Crystal; System; Theory; Remark; Core-level Zr 3d5/2 binding-energy shift (relative to the substrate's own line) [eV]
hydroxylated (-111) face of monoclinic-phase ZrO2 bearing 4.5 bridging OH groups per square nanometer; "surface Zr atom (bonded to 7 O, and to N of the adsorbate; 1.1 Å below the adsorbate-free surface's top heavy atom) beside the adsorbed product of the step O-H* + O-Hf(C5H5)(NMe2)2* → (O)2Hf(C5H5)(NMe2)* + HNMe2 (earlier: HfCp(NMe2)3 binds at O-H and loses NMe2 as HNMe2), θ = 0.75 nm⁻²"; PBEsol ΔSCF on r2SCAN+rVV10 geometries; "its lab check passed, but had no case like this; the product may have lower forms; less sure for a transition metal in a compound"; 0.22